{"compound": "Mn1 Ta2 V3", "space_group": "R3̄m, no. 166", "system": "neutral Mn antisite on the Ta site, periodic cell with 24 atoms", "method": "r2SCAN", "density of states within about 0.4 eV of the Fermi energy [states/eV per atom]": 0.619, "spin polarization near E_F [%]": 23.48, "total spin moment m_s of the cell [Bohr magnetons]": 3.301, "maximum local spin moment [Bohr magnetons]": 3.456}
{"compound": "Mg1 Ni4 S6", "space_group": "R3̄, no. 148", "method": "LDA", "density of states within about 0.4 eV of the Fermi energy [states/eV per atom]": 0.586}
{"compound": "TaMoN2", "space_group": "P3m1", "system": "C substituting for N (site 4 of 4), 25% C", "method": "r2SCAN", "density of states within about 0.4 eV of the Fermi energy [states/eV per atom]": 0.327}
{"compound": "Pt2 Sn3", "space_group": "P6₃/mmc, no. 194", "system": "neutral Sn vacancy defect (6-fold site), periodic cell with 30 atoms", "method": "r2SCAN", "density of states within about 0.4 eV of the Fermi energy [states/eV per atom]": 0.350}
{"compound": "NbWMo2S8", "space_group": "Pmm2", "system": "neutral Li interstitial, 24-atom cell", "method": "r²SCAN+D3(BJ)", "remark": "doubtful: the cells may differ in a second way, such as a distortion that only some of them made, so their differences needn't come from the stated change", "density of states within about 0.4 eV of the Fermi energy [states/eV per atom]": 0.163}
{"compound": "Nb₂CSn MAX phase", "system": "neutral Nb antisite on the Sn site, periodic cell with 32 atoms", "method": "PBEsol", "density of states within about 0.4 eV of the Fermi energy [states/eV per atom]": 0.505}
{"compound": "ZrMoS4", "space_group": "P-6m2", "method": "GFN1-xTB (tight binding)", "remark": "doubtful: it relaxed to a cell whose proportions differ from the given one's by over 8%", "density of states within about 0.4 eV of the Fermi energy [states/eV per atom]": 0.232}
{"compound": "Heusler TiRu2Al", "space_group": "Fm-3m", "system": "Mn substituting for Ti, 1 in 8", "method": "r2SCAN", "remark": "doubtful", "density of states within about 0.4 eV of the Fermi energy [states/eV per atom]": 0.658, "spin polarization near E_F [%]": 3.21}
{"compound": "Hf2TaS5Se", "space_group": "P3m1", "system": "neutral Ta-on-Hf antisite (site 2 of 2), 36-atom cell", "method": "PBE+D3(BJ)", "density of states within about 0.4 eV of the Fermi energy [states/eV per atom]": 0.307}
{"compound": "LuRuB4", "space_group": "Pbam", "method": "PBEsol", "density of states within about 0.4 eV of the Fermi energy [states/eV per atom]": 0.209}
{"compound": "ordered Sn₀.₅Ge₁.₅Pb", "space_group": "I4̄m2, no. 119", "method": "r²SCAN+SOC", "remark": "doubtful", "density of states within about 0.4 eV of the Fermi energy [states/eV per atom]": 0.113}
{"compound": "In1 Sn1", "space_group": "Pm3̄m, no. 221", "method": "PBE+D3", "remark": "doubtful", "density of states within about 0.4 eV of the Fermi energy [states/eV per atom]": 0.558, "ΔH_mix from the Im3̄m end members In and Sn [meV/atom]": -5.402}